[DFT (r2SCAN)] AlAu₆Ta₂ (100) (space group Fmmm, #69): work function = 4.96 eV
[DFT (r2SCAN)] LiPt2Al (space group P4/mmm), (001) surface: work function = 3.59 eV
[DFT (r2SCAN)] In₄MgN₄Ni₁₄Sb (001) (space group P2₁/m, #11), no spin: work function = 4.26 eV
[DFT (r2SCAN)] Ti4Os5Ge (space group P4/m), (100) surface: work function = 4.51 eV
[r2SCAN+rVV10] AcO (011̄4) (space group P3̄m1, #164): work function = 2.20 eV
[DFT (r2SCAN)] CaO₆Ti₈ (001) (space group P2/m, #10): work function = 2.43 eV
[DFT (r2SCAN)] KNa₃ (112̄0) (space group P6₃/mmc, #194): work function = 2.56 eV
[DFT (r2SCAN)] Cu₂Mg₃ (310) (space group P4₂/mnm, #136): work function = 3.90 eV
[DFT (r2SCAN)] Co₂Nb₂NiSi₃Ti (101) (space group Pnma, #62), no spin: work function = 4.05 eV
[DFT (r2SCAN)] Au₅Cu₂ (001) (space group C2/c, #15): work function = 4.99 eV
[r2SCAN+rVV10] Sn₇Te₈ (101) (space group P4/mmm, #123): work function = 4.64 eV
[DFT (PBEsol)] AlBeCo₂ (210) (space group Fm3̄m, #225), no spin: work function = 4.55 eV